Computed values

Si<sub>0.88</sub>B<sub>0.12</sub>O<sub>1.293</sub>N<sub>0.431</sub> glass; DFT-r2SCAN (remark: a learned potential made the glass); zero-frequency dielectric constant 4.70
60.2ZnO·32.3GeO<sub>2</sub>·7.5Al<sub>2</sub>O<sub>3</sub> glass; DFT-r2SCAN (remark: a learned potential made the glass); zero-frequency dielectric constant 10.2
amorphous Ta50Ti43Nb7 oxide; DFT-r2SCAN (remark: a learned potential made the glass); zero-frequency dielectric constant 22.1
32.6B<sub>2</sub>O<sub>3</sub>·48.5SiO<sub>2</sub>·18.9Na<sub>2</sub>O glass; DFT-r2SCAN (remark: a learned potential made the glass); zero-frequency dielectric constant 4.82
Ge<sub>13</sub>Te<sub>25</sub>Se<sub>62</sub> glass; r²SCAN+rVV10 (remark: a learned potential made the glass); density (d) 4.688 g/cc; Young's modulus of elasticity 16.0 GPa; CN_avg 2.32; avg. bond length 2.479 Å; ΔE<sub>form</sub> -0.0239 eV/atom
La<sub>0.3</sub>B<sub>0.27</sub>Si<sub>0.23</sub>Al<sub>0.2</sub>O<sub>0.646</sub>N<sub>0.646</sub> glass; r²SCAN+rVV10 (remark: a learned potential made the glass); density (d) 4.182 g/cc; Young's modulus of elasticity 96.3 GPa; mean coordination of the cations 4.62; avg. bond length 2.077 Å; ΔE<sub>form</sub> -2.24 eV/atom
Sb<sub>40</sub>Se<sub>60</sub> glass; r²SCAN+rVV10 (remark: a learned potential made the glass); density (d) 5.209 g/cc; Young's modulus of elasticity 18.2 GPa; CN_avg 2.54; avg. bond length 2.641 Å; ΔE<sub>form</sub> -0.195 eV/atom
Ge<sub>9</sub>Te<sub>41</sub>Se<sub>50</sub> glass; r²SCAN with HSE06's shift (remark: a learned potential made the glass); index of refraction at 1550 nm 3.608